Q: What does PBEsol give for HfSnS4 (I-4)?
A: The elastic constant C13 is 13.91 GPa, the elastic constant C33 is 28.36 GPa, the elastic constant C44 is 10.59 GPa, the Poisson's ratio (Hill average) is 0.253, the longitudinal speed of sound in a polycrystal is 2.150 km/s and the transverse speed of sound in a polycrystal is 1.236 km/s.

Task: estimate the HSE12s result for LuAg$_{2}$GaS$_{4}$ (I$\bar{4}$).
Answer: elastic constant C13 51.94 GPa, elastic constant C33 75.15 GPa, elastic constant C44 18.37 GPa, Poisson's ratio (Hill average) 0.382, longitudinal speed of sound in a polycrystal 3.879 km/s and transverse speed of sound in a polycrystal 1.694 km/s

Q: What does PBEsol give for CsCdP (P6$_{3}$/mmc)?
A: The elastic constant C13 is 9.72 GPa, the elastic constant C33 is 43.56 GPa, the elastic constant C44 is 13.49 GPa, the Poisson's ratio (Hill average) is 0.241, the longitudinal speed of sound in a polycrystal is 3.473 km/s and the transverse speed of sound in a polycrystal is 2.027 km/s.

Q: What does r²SCAN give for scandium monosulphide (P$\bar{6}$m2)?
A: The elastic constant C13 is 55.75 GPa, the elastic constant C33 is 245.9 GPa, the elastic constant C44 is 76.91 GPa, the Poisson's ratio (Hill average) is 0.236, the longitudinal speed of sound in a polycrystal is 7.348 km/s and the transverse speed of sound in a polycrystal is 4.318 km/s.

Q: What does PBEsol give for Ba2SiAl (R3m)?
A: The elastic constant C13 is 5.06 GPa, the elastic constant C33 is 30.07 GPa, the elastic constant C44 is 3.06 GPa, the Drude plasma energy (mean over directions) is 3.505 eV, the Drude plasma energy (in the basal plane) is 3.976 eV and the Drude plasma energy (along c) is 2.289 eV.

Q: What does HISS give for BeHgGeTe$_{4}$ (I$\bar{4}$)?
A: The elastic constant C13 is 29.95 GPa, the elastic constant C33 is 60.73 GPa, the elastic constant C44 is 30.89 GPa, the Poisson's ratio (Hill average) is 0.249, the longitudinal speed of sound in a polycrystal is 3.299 km/s and the transverse speed of sound in a polycrystal is 1.906 km/s.

Task: estimate the PBEsol result for TiVNi (I4mm).
Answer: elastic constant C13 172.3 GPa, elastic constant C33 249.6 GPa, elastic constant C44 72.54 GPa, Drude plasma energy (mean over directions) 4.377 eV, Drude plasma energy (in the basal plane) 4.227 eV and Drude plasma energy (along c) 4.661 eV

Task: estimate the PBEsol result for ordered In$_{0.2}$Al$_{0.8}$P$_{0.8}$As$_{0.2}$ (R3m).
Answer: elastic constant C13 43.35 GPa, elastic constant C33 152.5 GPa, elastic constant C44 36.07 GPa, Poisson's ratio (Hill average) 0.279, Vickers hardness (empirical estimate) 6.210 GPa and longitudinal speed of sound in a polycrystal 6.470 km/s

Task: estimate the SG4 result for CsKS (P42/mmc).
Answer: elastic constant C13 9.40 GPa, elastic constant C33 30.63 GPa, elastic constant C44 2.66 GPa, Poisson's ratio (Hill average) 0.353, longitudinal speed of sound in a polycrystal 2.855 km/s and transverse speed of sound in a polycrystal 1.360 km/s

Q: What does PBEsol give for ordered K$_{0.5}$Li$_{0.5}$GaS$_{2}$ (I$\bar{4}$)?
A: The elastic constant C13 is 26.51 GPa, the elastic constant C33 is 28.44 GPa, the elastic constant C44 is 18.87 GPa, the Poisson's ratio (Hill average) is 0.314, the longitudinal speed of sound in a polycrystal is 4.204 km/s and the transverse speed of sound in a polycrystal is 2.190 km/s.

Task: estimate the PBEsol result for HfAg$_{2}$Au (I4/mmm).
Answer: elastic constant C13 128.5 GPa, elastic constant C33 171.3 GPa, elastic constant C44 74.71 GPa, Poisson's ratio (Hill average) 0.364, longitudinal speed of sound in a polycrystal 3.852 km/s and transverse speed of sound in a polycrystal 1.781 km/s

Q: What does PBEsol give for ordered Mg$_{0.4}$Cd$_{0.2}$Zn$_{0.4}$Te (R3m)?
A: The elastic constant C13 is 27.60 GPa, the elastic constant C33 is 73.99 GPa, the elastic constant C44 is 12.09 GPa, the Poisson's ratio (Hill average) is 0.338, the longitudinal speed of sound in a polycrystal is 3.534 km/s and the transverse speed of sound in a polycrystal is 1.748 km/s.

Q: What does PBEsol give for SrAu (R-3m)?
A: The elastic constant C13 is 10.49 GPa, the elastic constant C33 is 20.58 GPa, the elastic constant C44 is 6.80 GPa, the Poisson's ratio (Hill average) is 0.339, the longitudinal speed of sound in a polycrystal is 2.374 km/s and the transverse speed of sound in a polycrystal is 1.173 km/s.

Q: What does PBEsol give for BaLuTe$_{2}$ (P4/mmm)?
A: The elastic constant C13 is 3.46 GPa, the elastic constant C33 is 124.7 GPa, the elastic constant C44 is 8.93 GPa, the Drude plasma energy (mean over directions) is 3.964 eV, the Drude plasma energy (in the basal plane) is 3.951 eV and the Drude plasma energy (along c) is 3.990 eV.

Task: estimate the HSE06 result for SrMgOTe (P6$_{3}$mc).
Answer: elastic constant C13 30.08 GPa, elastic constant C33 72.56 GPa, elastic constant C44 26.65 GPa, Poisson's ratio (Hill average) 0.279, longitudinal speed of sound in a polycrystal 4.314 km/s and transverse speed of sound in a polycrystal 2.390 km/s

Task: estimate the PBEsol result for Hf2CS (R-3m).
Answer: elastic constant C13 112.3 GPa, elastic constant C33 296.1 GPa, elastic constant C44 118.6 GPa, Drude plasma energy (mean over directions) 3.611 eV, Drude plasma energy (in the basal plane) 4.249 eV and resistivity times mean free path, ρλ (in the basal plane) 15.62 10⁻¹⁶ Ω m²

Task: estimate the HISS result for CdPb$_{3}$Se$_{3}$Te (R3m).
Answer: elastic constant C13 12.67 GPa, elastic constant C33 22.74 GPa, elastic constant C44 12.17 GPa, Poisson's ratio (Hill average) 0.344, longitudinal speed of sound in a polycrystal 2.328 km/s and transverse speed of sound in a polycrystal 1.135 km/s

Task: estimate the rVV10 result for Sr$_{2}$SI$_{2}$ (P$\bar{3}$m1).
Answer: elastic constant C13 13.38 GPa, elastic constant C33 32.02 GPa, elastic constant C44 8.36 GPa and Poisson's ratio (Hill average) 0.285

Task: estimate the PBEsol result for HfTi$_{2}$Ru (P4/mmm).
Answer: elastic constant C13 98.27 GPa, elastic constant C33 214.0 GPa, elastic constant C44 74.48 GPa, Drude plasma energy (mean over directions) 4.598 eV, Drude plasma energy (in the basal plane) 4.922 eV and Drude plasma energy (along c) 3.872 eV

Task: estimate the PBEsol result for AcAgOS (P4/nmm).
Answer: elastic constant C13 56.89 GPa, elastic constant C33 93.31 GPa, elastic constant C44 37.25 GPa, Poisson's ratio (Hill average) 0.290, longitudinal speed of sound in a polycrystal 3.978 km/s and transverse speed of sound in a polycrystal 2.162 km/s

Q: What does PBEsol give for RhAg$_{5}$ (P4/mmm)?
A: The elastic constant C13 is 120.5 GPa, the elastic constant C33 is 167.1 GPa, the elastic constant C44 is 61.37 GPa, the largest spin moment on one atom is 0.443 μB, the Poisson's ratio (Hill average) is 0.359 and the longitudinal speed of sound in a polycrystal is 4.191 km/s.

Q: What does PBEsol give for B3Al4P3As4 (R3m)?
A: The elastic constant C13 is 47.89 GPa, the elastic constant C33 is 232.8 GPa, the elastic constant C44 is 46.74 GPa, the Poisson's ratio (Hill average) is 0.248, the Vickers hardness (empirical estimate) is 8.567 GPa and the longitudinal speed of sound in a polycrystal is 6.902 km/s.

Q: What does r²SCAN give for Lu$_{2}$SnSe (R$\bar{3}$m)?
A: The elastic constant C13 is 46.32 GPa, the elastic constant C33 is 109.7 GPa, the elastic constant C44 is 56.50 GPa, the Poisson's ratio (Hill average) is 0.259, the longitudinal speed of sound in a polycrystal is 3.529 km/s and the transverse speed of sound in a polycrystal is 2.013 km/s.

Q: What does PBEsol give for copper aluminium ditelluride (R$\bar{3}$m)?
A: The elastic constant C13 is 55.05 GPa, the elastic constant C33 is 108.7 GPa, the elastic constant C44 is 33.98 GPa, the Drude plasma energy (mean over directions) is 4.961 eV, the Drude plasma energy (in the basal plane) is 4.899 eV and the Drude plasma energy (along c) is 5.082 eV.

Task: estimate the N12 result for scandium oxysulphide (P$\bar{3}$m1).
Answer: elastic constant C13 99.52 GPa, elastic constant C33 246.8 GPa, elastic constant C44 92.55 GPa, Poisson's ratio (Hill average) 0.281, longitudinal speed of sound in a polycrystal 8.050 km/s and transverse speed of sound in a polycrystal 4.444 km/s

Q: What does PBEsol give for SrSb$_{2}$Sc$_{2}$O$_{7}$ (R32)?
A: The elastic constant C13 is 18.86 GPa, the elastic constant C33 is 43.59 GPa, the elastic constant C44 is 7.40 GPa, the Poisson's ratio (Hill average) is 0.353, the longitudinal speed of sound in a polycrystal is 3.809 km/s and the transverse speed of sound in a polycrystal is 1.817 km/s.

Q: What does PBEsol give for NaAgCaSnS$_{4}$ (I$\bar{4}$)?
A: The elastic constant C13 is 37.52 GPa, the elastic constant C33 is 38.91 GPa, the elastic constant C44 is 13.21 GPa, the Poisson's ratio (Hill average) is 0.406, the longitudinal speed of sound in a polycrystal is 3.961 km/s and the transverse speed of sound in a polycrystal is 1.574 km/s.

Q: What does PBEsol give for ordered Mg$_{0.25}$Zn$_{0.25}$Hg$_{0.5}$S (I$\bar{4}$2m)?
A: The elastic constant C13 is 55.89 GPa, the elastic constant C33 is 75.02 GPa, the elastic constant C44 is 28.46 GPa, the Poisson's ratio (Hill average) is 0.361, the longitudinal speed of sound in a polycrystal is 3.996 km/s and the transverse speed of sound in a polycrystal is 1.861 km/s.

Q: What does PBEsol give for RuNi2Ag (R-3m)?
A: The elastic constant C13 is 120.1 GPa, the elastic constant C33 is 340.6 GPa, the elastic constant C44 is 66.87 GPa, the Poisson's ratio (Hill average) is 0.314, the longitudinal speed of sound in a polycrystal is 5.535 km/s and the transverse speed of sound in a polycrystal is 2.882 km/s.

Q: What does PBEsol give for SrCa$_{2}$S$_{3}$ (P$\bar{3}$m1)?
A: The elastic constant C13 is 38.08 GPa, the elastic constant C33 is 100.6 GPa, the elastic constant C44 is 47.32 GPa, the Poisson's ratio (Hill average) is 0.228, the longitudinal speed of sound in a polycrystal is 5.989 km/s and the transverse speed of sound in a polycrystal is 3.554 km/s.

Q: What does PBEsol give for Mg3Cd2ZnTe6 (P3m1)?
A: The elastic constant C13 is 26.87 GPa, the elastic constant C33 is 68.13 GPa, the elastic constant C44 is 10.89 GPa, the Poisson's ratio (Hill average) is 0.350, the longitudinal speed of sound in a polycrystal is 3.451 km/s and the transverse speed of sound in a polycrystal is 1.658 km/s.

Task: estimate the PBEsol result for BeCdSi$_{2}$As$_{4}$ (I$\bar{4}$).
Answer: elastic constant C13 54.63 GPa, elastic constant C33 112.7 GPa, elastic constant C44 54.52 GPa, Poisson's ratio (Hill average) 0.258, longitudinal speed of sound in a polycrystal 5.282 km/s and transverse speed of sound in a polycrystal 3.016 km/s